Computed values

non-SCC DFTB (tight binding) predicts that α-cristobalite SiO$_{2}$ has an energy relative to the P3221 structure of 1.77 meV/atom.